DFT results

r²SCAN run on (10-11) Ta2Mn3Al surface in R-3m finished: E_surf = 2.5 J/m²
r²SCAN run on GeNbO4 in I41md, (110) surface finished: E_surf = 0.6 J/m²
r²SCAN run on Ta2Co3Ni in R-3m, (02-21) surface finished: E_surf = 2.8 J/m²
r²SCAN run on (102) Mn4Ir3Al surface in P4/mmm finished: E_surf = 2.3 J/m²
r2SCAN+rVV10 run on AgZn2GaS4 in Pmn21, (100) surface finished: E_surf = 0.6 J/m²
r²SCAN run on (31-3) Zr12Nb3Ni15In10Bi5 surface in C2, NSP calculation finished: E_surf = 1.7 J/m²
r2SCAN+rVV10 run on InGaS3 in P61, (10-10) surface finished: E_surf = 0.6 J/m²
r²SCAN run on (101) W4Tc surface in P42/mmc finished: E_surf = 3.5 J/m²
r²SCAN run on (0001) Li5Hf3Ti4Te14 surface in P-3m1 finished: E_surf = 0.0 J/m²
r²SCAN run on Mg2ZrB4O10 in Pc, (010) surface finished: E_surf = 1.3 J/m²
r²SCAN run on Y2O2(CN2) in Immm, (011) surface finished: E_surf = 0.6 J/m²
r²SCAN run on VO(AsO4) in Pnma, (001) surface finished: E_surf = 0.6 J/m²